Ti3TaW2C6 (titanium tantalum tungsten carbide) (P63mc) by r2SCAN meta-GGA => density ρ 10.24 g/cm³, decomposition energy (negative if stable) 22 meV atom⁻¹, crystal binding energy relative to isolated atoms 7.66 eV atom⁻¹, total density of states (TDOS) at E_F 0.23 per eV per atom
L21 Cu2InLa by r2SCAN meta-GGA => density ρ 7.86 g/cm³, decomposition energy (negative if stable) 67 meV atom⁻¹, crystal binding energy relative to isolated atoms 3.82 eV atom⁻¹, total density of states (TDOS) at E_F 0.35 per eV per atom
Bi2O2(SO4) (C2/c) by r2SCAN meta-GGA => density ρ 7.68 g/cm³, decomposition energy (negative if stable) -44 meV atom⁻¹, crystal binding energy relative to isolated atoms 4.21 eV atom⁻¹
As8O48Pr23Tl (P1) by r2SCAN meta-GGA => density ρ 6.26 g/cm³, decomposition energy (negative if stable) 50 meV atom⁻¹
B2CsGa2KO7 (C2221) by r2SCAN meta-GGA => density ρ 3.19 g/cm³, decomposition energy (negative if stable) 43 meV atom⁻¹, crystal binding energy relative to isolated atoms 5.32 eV atom⁻¹
BeCu12Hg5In12S30 (P1) by r2SCANh => density ρ 5.26 g/cm³, decomposition energy (negative if stable) 19 meV atom⁻¹
Al3P2Sb (Cmc21) by r2SCAN+rVV10 => density ρ 3.19 g/cm³, decomposition energy (negative if stable) 35 meV atom⁻¹, crystal binding energy relative to isolated atoms 4.05 eV atom⁻¹
KInTe2 (potassium indium telluride) (I-42d) by r2SCAN+rVV10 => density ρ 4.36 g/cm³, decomposition energy (negative if stable) 76 meV atom⁻¹, crystal binding energy relative to isolated atoms 2.95 eV atom⁻¹